Computed values

Tl2OsCl4F2 (C2/m) was studied in r²SCAN+rVV10, where its EFG tensor eigenvalue V_zz for F equals 12.8 ×10²¹ V/m² and its η_Q(F) equals 0.10.
Within r2SCAN, sodium palladium tin fluoride (Na2PdSnF8) (P-1) is found to have an EFG tensor eigenvalue V_zz for Na of -0.57 ×10²¹ V/m², a η_Q(Na) of 0.68, a magnitude of the Na quadrupole coupling constant of 1.44 MHz, a highest pure quadrupole resonance frequency of sodium of 0.776 MHz, an EFG tensor eigenvalue V_zz for Sn of 14.0 ×10²¹ V/m² and a η_Q(Sn) of 0.35.
Within r²SCAN+U, Na2Ni(SeO3)2 (P-3) is found to have an EFG tensor eigenvalue V_zz for Na of -0.076 ×10²¹ V/m², a η_Q(Na) of 0.00, a magnitude of the Na quadrupole coupling constant of 0.191 MHz, a highest pure quadrupole resonance frequency of sodium of 0.096 MHz, an EFG tensor eigenvalue V_zz for Ni of 0.39 ×10²¹ V/m² and a η_Q(Ni) of 0.07.
lanthanum hafnium tantalum nitride (LaHfTaN3) (P2_1/m) was studied in r2SCAN, where its EFG tensor eigenvalue V_zz for La equals -9.54 ×10²¹ V/m², its η_Q(La) equals 0.54, its magnitude of the La quadrupole coupling constant equals 47.5 MHz, its highest pure quadrupole resonance frequency of lanthanum equals 9.87 MHz, its EFG tensor eigenvalue V_zz for Hf equals -9.64 ×10²¹ V/m² and its η_Q(Hf) equals 0.66.